DFT results

According to AFQMC on cohesion (against r2SCAN), CsHPO3F in P-1 has a correction by AFQMC to the cohesive energy of -0.01 eV per atom.
According to AFQMC on cohesion (against r2SCAN), tetragonal AlLiO$_{2}$ in P4$_{1}$2$_{1}$2, tetragonal has a correction by AFQMC to the cohesive energy of 0.02 eV per atom.
According to AFQMC on cohesion (against r2SCAN), Ba2NF in R-3m has a correction by AFQMC to the cohesive energy of -0.11 eV per atom.
According to AFQMC on cohesion (against r2SCAN), rhombohedral CdGaPS in R3m, rhombohedral has a correction by AFQMC to the cohesive energy of 0.09 eV per atom.
At the AFQMC on cohesion (against r2SCAN) level, cubic AsCa$_{3}$Cl$_{3}$ in Pm$\bar{3}$m, cubic shows a correction by AFQMC to the cohesive energy of -0.10 eV per atom.
At the AFQMC on cohesion (against r2SCAN+rVV10) level, tetragonal CaLi$_{2}$O$_{4}$Si in I$\bar{4}$2m, tetragonal shows a correction by AFQMC to the cohesive energy of -0.10 eV per atom.
At the AFQMC on cohesion (against r2SCAN+rVV10) level, chalcopyrite AgGaS$_{2}$ in I$\bar{4}$2d, tetragonal shows a correction by AFQMC to the cohesive energy of -0.09 eV per atom.
At the AFQMC on cohesion (against r2SCAN) level, tetragonal Ag$_{2}$GeMgTe$_{4}$ in I$\bar{4}$2m, tetragonal shows a correction by AFQMC to the cohesive energy of 0.05 eV per atom.
At the AFQMC on cohesion (against r2SCAN+rVV10) level, tetragonal AsLiMg in P4/nmm, tetragonal shows a correction by AFQMC to the cohesive energy of -0.12 eV per atom.
At the AFQMC on cohesion (against r2SCAN+rVV10) level, tetragonal AlCuTe$_{4}$Zn$_{2}$ in I$\bar{4}$2m, tetragonal shows a correction by AFQMC to the cohesive energy of -0.16 eV per atom.
According to AFQMC on cohesion (against r2SCAN+rVV10), tetragonal AgKSe in P4/nmm, tetragonal has a correction by AFQMC to the cohesive energy of -0.18 eV per atom.
At the AFQMC on cohesion (against r2SCAN) level, tetragonal Ga$_{2}$PSb in I$\bar{4}$2d, tetragonal shows a correction by AFQMC to the cohesive energy of 0.15 eV per atom.